Calculated properties

Compound & Space group & Functional & Remark & Result \\
\hline
Y$_{2}$Ag$_{3}$ & I4/mmm & SevenNet-0 (machine-learned potential) & without LO-TO splitting & highest zone-center phonon frequency 140 cm⁻¹ \\
ordered Sn$_{0.4}$Si$_{0.5}$Ge$_{0.1}$ & Imm2 & optB88-vdW & - & formation energy 0.17 eV per atom \\